An O atom (bonded to 1 In, 1 Ga and 1 Zn; to 1 In, 1 Ga and 2 Zn without the defect; 2.62 Å from the defect) at interstitial H (charge -1; as H on metal; nearest metals Zn at 1.6 Å, Zn at 1.7 Å, Ga at 2.7 Å, In at 2.9 Å and In at 3.3 Å) in amorphous InGaZnO₄ cooled from the melt at 3 K/ps was studied in r²SCAN (remark: such values missed their lab check; a learned potential made the glass; usually not the lowest form at this charge), where its NQCC C_Q for ¹⁷O equals 5.35 MHz and its asymmetry parameter of the nuclear quadrupole interaction equals 0.37.
An O atom (bonded to 4 Zn at 1.91 to 2.00 Å) in In-Zn-O in the amorphous phase (In:Zn at. ratio 1:3) (defect-free, quenched sample 1) was studied in r²SCAN with semicore states (remark: such values missed their lab check; a learned potential made the glass), where its NQCC C_Q for ¹⁷O equals 1.86 MHz.
Within r²SCAN, an O atom (bonded to 1 In, 1 Ga and 1 Zn; 2.68 Å from the defect) at an O vacancy holding one H (charge -1; as H on metal; the missing O was bonded to 1 Ga and 2 Zn; nearest metals Zn at 1.6 Å, Zn at 1.9 Å, Ga at 2.0 Å, Zn at 2.9 Å and Ga at 3.3 Å) in a-In–Ga–Zn–O with cation ratio In:Ga:Zn = 1:1:2 (remark: such values missed their lab check; a learned potential made the glass; it may ionize in a larger cell; metals trap two of the electrons, and in HSE06 such forms are almost never as stable as charge +1) is found to have a NQCC C_Q for ¹⁷O of 4.90 MHz and an asymmetry parameter of the nuclear quadrupole interaction of 0.06.
Within HSE06 on r²SCAN geometries, an O atom (bonded to 4 In; 2.92 Å from the defect) at an O vacancy holding one H (charge +1; as H on metal; the missing O was bonded to 3 In; nearest metals In at 1.9 Å, In at 2.0 Å, In at 2.9 Å, In at 3.6 Å and In at 3.7 Å) in amorphous In2O3 (remark: such values missed their lab check; a learned potential made the glass) is found to have a NQCC C_Q for ¹⁷O of -3.13 MHz.
An O atom (bonded to 2 In and 2 Zn at 2.00 to 2.21 Å) in a-In–Ga–Zn–O with cation ratio In:Ga:Zn = 5:1:6 (defect-free, quenched sample 3) was studied in r²SCAN (remark: such values missed their lab check; a learned potential made the glass), where its NQCC C_Q for ¹⁷O equals 3.27 MHz and its asymmetry parameter of the nuclear quadrupole interaction equals 0.41.
An O atom (bonded to 1 In, 2 Ga and 1 Zn; 3.74 Å from the defect) at interstitial H (charge -1; as a hydroxyl; nearest metals Zn at 2.3 Å, Zn at 2.4 Å, Ga at 2.7 Å, Zn at 2.7 Å and Ga at 2.7 Å) in a-In–Ga–Zn–O with cation ratio In:Ga:Zn = 2:2:1 was studied in HSE06 on r²SCAN geometries (remark: such values missed their lab check; a learned potential made the glass; the structure isn't a minimum in HSE06; metals trap two of the electrons, and in HSE06 such forms are almost never as stable as charge +1), where its NQCC C_Q for ¹⁷O equals -3.56 MHz.
An O atom (bonded to 1 In and 3 Zn; 3.94 Å from the defect) at an O vacancy (charge +2; the missing O was bonded to 1 In, 1 Ga and 1 Zn; nearest metals Zn at 2.1 Å, Ga at 2.4 Å, In at 2.5 Å, In at 3.0 Å and Zn at 3.0 Å) in a-In–Ga–Zn–O with cation ratio In:Ga:Zn = 4:2:3 was studied in LAK on r²SCAN geometries (remark: such values missed their lab check; a learned potential made the glass), where its NQCC C_Q for ¹⁷O equals -2.70 MHz.
An O atom (bonded to 1 In and 2 Ga at 1.82 to 2.14 Å) (the higher in coupling of 2 such) in a-In–Ga–Zn–O with cation ratio In:Ga:Zn = 1:3:2 (defect-free, quenched sample 4) was studied in HSE06 on r²SCAN geometries (remark: such values missed their lab check; a learned potential made the glass), where its NQCC C_Q for ¹⁷O equals 5.41 MHz.